With r2SCAN, we obtain for the (100) surface of tetragonal zircon BiVO$_4$ an adsorption energy of H on an anion of 0.13 eV.
With r2SCAN, we obtain for TbMgGa$_3$ (Cmcm) a mean energy of a set of vacancies of 1.35 eV.
With r2SCAN, we obtain for the (110) surface of Y15RuAu16 (Fm-3m) a surface energy of 1.00 J/m2.
Calculations on MgZn$_3$O$_4$ (Cm) with a search for surface states (r²SCAN) (remark: may differ on a face or cut of like energy) yield a calculated semilocal surface band gap of 1.59 eV.
With DD-RSH-CAM, we obtain for BeB2C2 (Pmmn) a calculated band gap by DD-RSH-CAM of 1.27 eV.
With r²SCAN+rVV10, we obtain for Cu$_2$MnTe$_2$ (F$\bar{4}$3m) a largest atomic moment of 4.23 μB, a magnetisation of 0.00 T and a lead of parallel spins over the best other order of -46 meV per magnetic atom.
With HSEsol, we obtain for Sn$_3$WO$_6$ (C2/c) a calculated band gap of 2.67 eV.
With the study of a defect (r²SCAN, against HSE06's band edges), we obtain for a Ga interstitial in CuInSnSe$_4$ (I$\bar{4}$) a defect's formation energy in mid-gap, under the growth that favours it of 1.79 eV and an interstitial's formation energy in mid-gap, from its element of 0.53 eV.
With RPBE, we obtain for W$_5$Si$_3$ (I4/mcm) an adsorption energy of H by RPBE of -0.79 eV, an adsorption energy of OH by RPBE of -1.261 eV and an adsorption energy of H less that of OH by RPBE of 0.47 eV.
With r²SCAN+U+rVV10, we obtain for NdVO$_3$ (Pnma) (remark: 4f levels left out) a calculated least direct gap of 1.36 eV.
With HSE06, we obtain for BaYFe$_2$O$_5$ (Pmma) an energy of formation of -2.52 eV/atom.
With r²SCANh, we obtain for MgAl$_2$GeN$_4$ (I$\bar{4}$2m) a calculated least direct gap of 4.75 eV, a calculated band gap with spin-orbit coupling of 4.74 eV, a density of 3.92 g/cm³ and an energy above competing phases of 40 meV/atom.